K2TiS3 (C2/c) by HSE06, on the structure from r2SCAN+rVV10, of the electrons alone, at long wavelengths → HSE06 refractive index 2.118, HSE06 birefringence 0.527
Cs1 P1 S4 Zn1 (#82) by HSE06, on the structure from r2SCAN+rVV10, of the electrons alone, at long wavelengths → HSE06 refractive index 1.930, HSE06 birefringence 0.216